DFT results

LaYAsSb(11$\bar{2}$0) [R3m], 8.6 Å thick layer; r²SCAN; valence band maximum below the vacuum level: 3.79 eV
Rb$_{2}$YScS$_{4}$, (11$\bar{2}$0)-cut slab, approximately 8 Å thick, with K on the outermost Rb sites; HSE06; valence band maximum below the vacuum level: 5.21 eV
ordered MoS$_{0.5}$Te$_{1.5}$ [C2/m], two-dimensional (2D) nanosheet, 3 monolayers; r2SCAN+rVV10 (remark: doubtful); valence band maximum below the vacuum level: 5.03 eV
NiAlS2 [I-42d], (110) surface, 3.7 Å film; PBEsol; valence band maximum below the vacuum level: 5.25 eV
ordered Cd$_{0.5}$Zn$_{0.5}$O(010) [Cmc2$_{1}$], 12.6 Å thick layer; HSE06; valence band maximum below the vacuum level: 6.07 eV
AcOH(110) [F$\bar{4}$3m], 6.2 Å thick layer; TM; valence band maximum below the vacuum level: 4.01 eV
ordered GaP$_{0.4}$As$_{0.4}$Sb$_{0.2}$(100) [C2], 8.9 Å thick layer; TM; valence band maximum below the vacuum level: 4.70 eV
Zn2Ge3O8 [C2/m], (100) surface, 14.4 Å film; LDA; valence band maximum below the vacuum level: 6.67 eV
ordered GaP$_{0.4}$Sb$_{0.6}$(010) [Imm2], 10.3 Å thick layer; r2SCAN+D3(BJ)-ATM; valence band maximum below the vacuum level: 4.90 eV
ilmenite zinc metastannate(11$\bar{2}$0), 5.3 Å thick layer; HSE06; valence band maximum below the vacuum level: 7.87 eV
ordered BiSbS$_{1.5}$Te$_{1.5}$, two-dimensional (2D) nanosheet; TASK; valence band maximum below the vacuum level: 5.48 eV
Po$_{2}$Bi$_{2}$S [R$\bar{3}$m], two-dimensional (2D) nanosheet, 2 monolayers; r2SCAN+D3(BJ); valence band maximum below the vacuum level: 4.95 eV
HgGeSe(110) [Pmn2$_{1}$], 13.3 Å thick layer; PBEsol; valence band maximum below the vacuum level: 4.66 eV
BiAs$_{3}$Se$_{6}$(010) [P2$_{1}$/m], 7.7 Å thick layer; WC; valence band maximum below the vacuum level: 5.06 eV
SbVO4 [P21/c], (001) surface, 5.2 Å film; PBEsol (remark: not the ground state); valence band maximum below the vacuum level: 6.37 eV
tin disulfide, oxygen at the sulfur position in a sheet, 1/24 substitution; PBEsol; valence band maximum below the vacuum level: 6.68 eV